DFT results

PET-OMat-S (machine-learned potential) gives Cu2Ga2Al (P-3m1) an elastic constant C44 of 15.25 GPa, a ν_VRH of 0.388, a longitudinal acoustic velocity (polycrystalline average) of 4.119 km/s, a transverse sound velocity vt of the polycrystalline aggregate of 1.765 km/s and a Debye characteristic temperature from elastic data of 239.1 K.
PET-OMat-S (machine-learned potential) predicts that Pt5Li (P4/mmm) has an elastic constant C44 of 60.68 GPa, a ν_VRH of 0.319, a longitudinal acoustic velocity (polycrystalline average) of 3.206 km/s, a transverse sound velocity vt of the polycrystalline aggregate of 1.654 km/s and a Debye characteristic temperature from elastic data of 223.2 K.
PET-OMat-S (machine-learned potential) gives Nb5Cu (P4/mmm) an elastic constant C44 of 18.57 GPa, a ν_VRH of 0.415, a longitudinal acoustic velocity (polycrystalline average) of 4.984 km/s, a transverse sound velocity vt of the polycrystalline aggregate of 1.901 km/s and a Debye characteristic temperature from elastic data of 248.0 K.
PET-OMAD-S (machine-learned potential) predicts that Cd3Pt4Ag (I4/mmm) has an elastic constant C44 of 71.31 GPa, a ν_VRH of 0.362, a longitudinal acoustic velocity (polycrystalline average) of 3.857 km/s, a transverse sound velocity vt of the polycrystalline aggregate of 1.795 km/s and a Debye characteristic temperature from elastic data of 236.9 K.
SevenNet-l3i5+D3(BJ) (machine-learned potential) predicts that ordered Cd0.8Zn0.2S (R3m) has an elastic constant C44 of 11.43 GPa, a ν_VRH of 0.394, a longitudinal acoustic velocity (polycrystalline average) of 4.157 km/s, a transverse sound velocity vt of the polycrystalline aggregate of 1.741 km/s and a Debye characteristic temperature from elastic data of 203.2 K.
PET-OMat-S (machine-learned potential) predicts that NiLi3 (P4/mmm) has an elastic constant C44 of 12.09 GPa, a ν_VRH of 0.364, a longitudinal acoustic velocity (polycrystalline average) of 4.257 km/s, a transverse sound velocity vt of the polycrystalline aggregate of 1.966 km/s and a Debye characteristic temperature from elastic data of 270.8 K.
PET-MAD-S 1.6 (machine-learned potential) gives K2NaYI6 (R3) an elastic constant C44 of 5.30 GPa, a ν_VRH of 0.346, a longitudinal acoustic velocity (polycrystalline average) of 2.295 km/s, a transverse sound velocity vt of the polycrystalline aggregate of 1.115 km/s and a Debye characteristic temperature from elastic data of 106.1 K.
PET-OMAD-S+D3(BJ) (machine-learned potential) predicts that RbLi2BN2 (I4/mmm) has an elastic constant C44 of 22.64 GPa, a ν_VRH of 0.316, a longitudinal acoustic velocity (polycrystalline average) of 5.522 km/s, a transverse sound velocity vt of the polycrystalline aggregate of 2.862 km/s and a Debye characteristic temperature from elastic data of 420.6 K.
PBEsol gives Ti2AgZn (I4/mmm) an elastic constant C44 of 87.11 GPa, a polarization-averaged intraband plasma energy of 5.670 eV, a bare in-plane plasma frequency ωp,ab of 6.234 eV, a Drude plasma energy ħω_p along the c axis of 4.328 eV, a ⟨ρλ⟩ (orientational average) of 6.626 10⁻¹⁶ Ω m² and a basal-plane resistivity scaling figure of merit (ρ0λ) of 5.318 10⁻¹⁶ Ω m².
r2SCAN predicts that Ta2CrRu (Fm-3m) has an elastic constant C44 of 84.03 GPa, a ν_VRH of 0.311, a longitudinal acoustic velocity (polycrystalline average) of 5.393 km/s, a transverse sound velocity vt of the polycrystalline aggregate of 2.824 km/s and a Debye characteristic temperature from elastic data of 379.8 K.
PET-OMat-S (machine-learned potential) gives Zr2RhHg (P4/mmm) (remark: doubtful: the cell is unstable against strain in DFT) an elastic constant C44 of 46.18 GPa and a ν_VRH of 0.404.
PET-OMat-S (machine-learned potential) gives Co2PtPdSi2 (P4mm) an elastic constant C44 of 52.19 GPa, a ν_VRH of 0.349, a longitudinal acoustic velocity (polycrystalline average) of 5.220 km/s, a transverse sound velocity vt of the polycrystalline aggregate of 2.513 km/s and a Debye characteristic temperature from elastic data of 358.9 K.
SevenNet-0 (machine-learned potential) predicts that SrCu2SiS4 (I-42m) has an elastic constant C44 of 19.40 GPa, a ν_VRH of 0.378, a longitudinal acoustic velocity (polycrystalline average) of 4.396 km/s, a transverse sound velocity vt of the polycrystalline aggregate of 1.950 km/s and a Debye characteristic temperature from elastic data of 241.9 K.
PET-OMAD-S+D3(BJ) (machine-learned potential) gives ordered InAs0.6Sb0.4 (I-4m2) an elastic constant C44 of 31.23 GPa, a ν_VRH of 0.320, an empirical-model Hv of 3.284 GPa, a longitudinal acoustic velocity (polycrystalline average) of 3.751 km/s, a transverse sound velocity vt of the polycrystalline aggregate of 1.931 km/s and a Debye characteristic temperature from elastic data of 207.9 K.
PET-MAD-S 1.6 (machine-learned potential) gives Al4NP2Bi (P-4m2) an elastic constant C44 of 41.36 GPa, a ν_VRH of 0.316, a longitudinal acoustic velocity (polycrystalline average) of 5.550 km/s, a transverse sound velocity vt of the polycrystalline aggregate of 2.876 km/s and a Debye characteristic temperature from elastic data of 355.1 K.
PET-OMat-S (machine-learned potential) gives Li2MgHgN2 (R3m) an elastic constant C44 of 70.30 GPa, a ν_VRH of 0.257, a longitudinal acoustic velocity (polycrystalline average) of 4.921 km/s, a transverse sound velocity vt of the polycrystalline aggregate of 2.813 km/s and a Debye characteristic temperature from elastic data of 405.6 K.
PET-OMAD-S (machine-learned potential) predicts that Li2ScO2F (P-3m1) has an elastic constant C44 of 38.89 GPa, a ν_VRH of 0.251, a longitudinal acoustic velocity (polycrystalline average) of 7.346 km/s, a transverse sound velocity vt of the polycrystalline aggregate of 4.236 km/s and a Debye characteristic temperature from elastic data of 659.9 K.
PBEsol predicts that PtAlSi (F-43m) has an elastic constant C44 of 53.54 GPa, a polarization-averaged intraband plasma energy of 7.123 eV, a ⟨ρλ⟩ (orientational average) of 10.02 10⁻¹⁶ Ω m², a ν_VRH of 0.385, a longitudinal acoustic velocity (polycrystalline average) of 4.984 km/s and a transverse sound velocity vt of the polycrystalline aggregate of 2.158 km/s.
LDA predicts that GaB2As2Sb (I-4m2) has an elastic constant C44 of 88.73 GPa, a ν_VRH of 0.211, an empirical-model Hv of 11.39 GPa, a longitudinal acoustic velocity (polycrystalline average) of 5.985 km/s, a transverse sound velocity vt of the polycrystalline aggregate of 3.623 km/s and a Debye characteristic temperature from elastic data of 459.3 K.
PET-MAD-S 1.6 (machine-learned potential) gives HfZr4MoN6 (P3m1) an elastic constant C44 of 134.6 GPa, a ν_VRH of 0.222, a longitudinal acoustic velocity (polycrystalline average) of 7.110 km/s, a transverse sound velocity vt of the polycrystalline aggregate of 4.250 km/s and a Debye characteristic temperature from elastic data of 619.4 K.
LDA predicts that ZrAgZn2 (Fm-3m) has an elastic constant C44 of 81.73 GPa, a ν_VRH of 0.332, a longitudinal acoustic velocity (polycrystalline average) of 4.892 km/s, a transverse sound velocity vt of the polycrystalline aggregate of 2.453 km/s and a Debye characteristic temperature from elastic data of 328.9 K.
MACE-MPA-0 (machine-learned potential) gives Zr3ZnPtNiAl3 (P-6) an elastic constant C44 of 77.19 GPa, a ν_VRH of 0.318, a longitudinal acoustic velocity (polycrystalline average) of 5.185 km/s, a transverse sound velocity vt of the polycrystalline aggregate of 2.677 km/s and a Debye characteristic temperature from elastic data of 346.0 K.
PET-OMat-S (machine-learned potential) predicts that TiNbCoAl5 (P4/mmm) has an elastic constant C44 of 73.53 GPa, a ν_VRH of 0.265, a longitudinal acoustic velocity (polycrystalline average) of 6.566 km/s, a transverse sound velocity vt of the polycrystalline aggregate of 3.714 km/s and a Debye characteristic temperature from elastic data of 495.3 K.
PET-OMat-S (machine-learned potential) predicts that Ga2Al2AsBi3 (P3m1) has an elastic constant C44 of 19.16 GPa, a ν_VRH of 0.262, a longitudinal acoustic velocity (polycrystalline average) of 3.408 km/s, a transverse sound velocity vt of the polycrystalline aggregate of 1.937 km/s and a Debye characteristic temperature from elastic data of 203.6 K.
PET-OMAD-S (machine-learned potential) predicts that Zn3S2Te (P63mc) has an elastic constant C44 of 22.99 GPa, a ν_VRH of 0.305, a longitudinal acoustic velocity (polycrystalline average) of 4.545 km/s, a transverse sound velocity vt of the polycrystalline aggregate of 2.409 km/s and a Debye characteristic temperature from elastic data of 286.0 K.
SevenNet-l3i5 (machine-learned potential) predicts that Sc2O2Se (P-3m1) has an elastic constant C44 of 54.41 GPa, a ν_VRH of 0.300, a longitudinal acoustic velocity (polycrystalline average) of 6.162 km/s, a transverse sound velocity vt of the polycrystalline aggregate of 3.296 km/s and a Debye characteristic temperature from elastic data of 446.4 K.
MACE-MPA-0 (machine-learned potential) predicts that CoCu5 (P4/mmm) has an elastic constant C44 of 83.65 GPa, a ν_VRH of 0.332, a longitudinal acoustic velocity (polycrystalline average) of 4.856 km/s, a transverse sound velocity vt of the polycrystalline aggregate of 2.434 km/s and a Debye characteristic temperature from elastic data of 356.4 K.
MACE-MPA-0 (machine-learned potential) gives NaBHfO4 (I-4) an elastic constant C44 of 9.45 GPa, a ν_VRH of 0.328, a longitudinal acoustic velocity (polycrystalline average) of 4.091 km/s, a transverse sound velocity vt of the polycrystalline aggregate of 2.071 km/s and a Debye characteristic temperature from elastic data of 286.5 K.
PBEsol predicts that CuZrP2 (P4/nmm) has an elastic constant C44 of 64.52 GPa, a ν_VRH of 0.294, a longitudinal acoustic velocity (polycrystalline average) of 6.324 km/s, a transverse sound velocity vt of the polycrystalline aggregate of 3.414 km/s and a Debye characteristic temperature from elastic data of 463.9 K.
MACE-MPA-0 (machine-learned potential) predicts that Pb2GaNbO6 (P4/mmm) has an elastic constant C44 of 65.25 GPa, a ν_VRH of 0.301, a longitudinal acoustic velocity (polycrystalline average) of 5.526 km/s, a transverse sound velocity vt of the polycrystalline aggregate of 2.948 km/s and a Debye characteristic temperature from elastic data of 414.8 K.
PBEsol gives GaIn2As2Sb (I-4m2) an elastic constant C44 of 32.17 GPa, a ν_VRH of 0.292, an empirical-model Hv of 3.878 GPa, a longitudinal acoustic velocity (polycrystalline average) of 3.960 km/s, a transverse sound velocity vt of the polycrystalline aggregate of 2.145 km/s and a Debye characteristic temperature from elastic data of 233.8 K.
MACE-MPA-0 (machine-learned potential) predicts that CsNa4CuO2Se (P4/mmm) has an elastic constant C44 of 9.16 GPa and a ν_VRH of 0.300.